First-principles data

Task: estimate the MACE-MPA-0 (machine-learned potential) result for K<sub>2</sub>H<sub>6</sub>GeO<sub>6</sub> in R-3.
Answer: bulk modulus 35 GPa

Task: estimate the PET-OMat-S (machine-learned potential) result for Mg2Ni3In in R-3m.
Answer: bulk modulus 100 GPa

Q: What does PBEsol give for BaSrSc4In2Ga2 in Amm2?
A: The bulk modulus is 48 GPa.

Q: What does SevenNet-l3i5 (machine-learned potential) give for AuAgPt<sub>8</sub> in P2/m?
A: The bulk modulus is 211 GPa.

Task: estimate the PBEsol result for ordered In<sub>0.8</sub>Ga<sub>0.2</sub>P<sub>0.2</sub>As<sub>0.8</sub> in Imm2.
Answer: bulk modulus 60 GPa

Task: estimate the PET-OMAD-S (machine-learned potential) result for Au<sub>5</sub>Ag<sub>3</sub> in Amm2.
Answer: bulk modulus 140 GPa

Task: estimate the HSE06 result for La2Cu in I4/mcm.
Answer: bulk modulus 35 GPa

Q: What does r2SCAN give for AuGaS2 in Cc?
A: The bulk modulus is 32 GPa.

Task: estimate the PET-OMAD-S (machine-learned potential) result for BaCaC4N4S4 in C2.
Answer: bulk modulus 23 GPa

Task: estimate the HSE06 result for GaGd<sub>3</sub>O<sub>6</sub> in R3.
Answer: bulk modulus 145 GPa

Q: What does HSE06 give for ordered Sr<sub>0.8</sub>Ca<sub>0.2</sub>S in I4/mmm?
A: The bulk modulus is 53 GPa.

Q: What does PET-MAD-S 1.6+D3(BJ) (machine-learned potential) give for ZnCd<sub>4</sub>Mg<sub>2</sub>Se<sub>7</sub> in R3m?
A: The bulk modulus is 52 GPa.

Task: estimate the SOGGA result for BiZnCsBr<sub>6</sub> in P312.
Answer: bulk modulus 14 GPa

Task: estimate the GFN1-xTB (tight binding) result for AlGa<sub>2</sub>P<sub>2</sub>As in Cm.
Answer: bulk modulus 64 GPa

Task: estimate the PBEsol result for AuGeAs2 in C2/m.
Answer: bulk modulus 80 GPa

Q: What does HSE12s give for SnGa<sub>2</sub>MgN<sub>4</sub> in I-42m?
A: The bulk modulus is 174 GPa.

Task: estimate the PET-OMat-S (machine-learned potential) result for BaPt2BAs in I4mm.
Answer: bulk modulus 74 GPa

Task: estimate the SevenNet-l3i5 (machine-learned potential) result for Cu<sub>3</sub>Sr<sub>2</sub>Ge in R-3m.
Answer: bulk modulus 49 GPa

Q: What does r2SCAN give for WHf<sub>3</sub>C<sub>4</sub> in Pm-3m?
A: The bulk modulus is 285 GPa.

Task: estimate the SevenNet-l3i5 (machine-learned potential) result for ordered Ba<sub>0.5</sub>Sr<sub>0.25</sub>Ca<sub>0.25</sub>Se in P2/m.
Answer: bulk modulus 38 GPa

Task: estimate the SevenNet-l3i5 (machine-learned potential) result for CuAgSi in F-43m.
Answer: bulk modulus 103 GPa

Q: What does PBEsol give for Ga<sub>3</sub>CdSc<sub>2</sub> in P3m1?
A: The bulk modulus is 85 GPa.

Q: What does HSE06 give for Lu<sub>3</sub>MgN in Pm-3m?
A: The bulk modulus is 85 GPa.

Task: estimate the BEEF-vdW result for Cd<sub>2</sub>Sc in P6/mmm.
Answer: bulk modulus 58 GPa